Computed values

r2SCAN ΔSCF on r2SCAN+rVV10 geometries predicts that a surface Zr atom (bonded to 6 O and H; 1.6 Å below the adsorbate-free surface's top heavy atom; one of 2 alike) beside intact adsorbed SiH4 on hydroxyl-covered monoclinic ZrO₂(-111) with a bridging OH density of 4.5 × 10¹⁴ cm⁻² (0.75 nm⁻² coverage) (remark: its lab check passed, but had no case like this; a bond of the surface opens; less sure for a transition metal in a compound) has a core-level Zr 3d5/2 binding-energy shift (relative to the substrate's own line) of -0.05 eV, an initial-state part of the Zr 3d5/2 shift (relative to the substrate's own line) of -0.10 eV and a final-state (screening) part of the Zr 3d5/2 shift (relative to the substrate's own line) of 0.05 eV.
ωB97M-V/SMD//B3LYP-D4 with no outer waters predicts that C₆H₅N₃ binding to [Co(C₆H₅N₃)(H₂O)₅]²⁺ in water (giving [Co(C₆H₅N₃)₂(H₂O)₄]²⁺ + H₂O) (ligand, in any protonation state: benzotriazole) (remark: this method missed its lab check; the method's mean absolute error on like measurements is 9.3 log units) has a log10 of the binding constant at 25 °C of 1.9 and a standard Gibbs energy of reaction at 25 °C of -10.9 kJ/mol.
PW6B95-D3(BJ)//ωB97X-D3(BJ) predicts that an intermediate of the reaction MoOF₄ + Si(OSiH₃)₃ → MoF₄ + Si(O)(OSiH₃)₃ in the gas phase (doublet, with both the old and the new bonds; second reactant: a molecular model of an E′ centre, which is a threefold Si with an unpaired electron; surface modeled: silica) (remark: not checked against measurements) has an enthalpy at 298 K relative to the separated reactants of -299.6 kJ/mol.
LAK on r2SCAN geometries predicts that an In atom (with a share of the trapped electrons; neighbours O at 2.15, 2.22 and 2.33 Å; nearest metal Zn at 3.01 Å; 2.03 Å from the defect) at an O vacancy with one H 4.0 Å away (charge -1; as H on metal; the missing O was bonded to 2 In and 1 Ga; the metals nearest to the vacant site are Zn at 1.7 Å, In at 2.0 Å, In at 2.5 Å, Zn at 3.0 Å and Ga at 3.5 Å) in a-InGaZnO₄ obtained at a quenching rate of 270 K ps⁻¹ (remark: such values missed their lab check, which had only other elements; a learned potential made the glass; it may ionize in a larger cell; metals trap two of the electrons, and in HSE06 such forms are almost never as stable as charge +1) has a quadrupole coupling C_Q of ¹¹⁵In of 237 MHz and a field-gradient asymmetry η of 0.72.